Al(CH3)Cl2 adsorbed on W(110); rev-vdW-DF2 (remark: some starts fell apart, so it may be short-lived); minimum bond length from adsorbed-species aluminum to surface tungsten 2.71 Å; minimum bond length from adsorbed-species chlorine to surface tungsten 2.55 Å; adsorbate Al–C bond length 1.96 Å; adsorbate C–H bond length 1.10 Å; adsorbate Al–Cl bond length 2.31 Å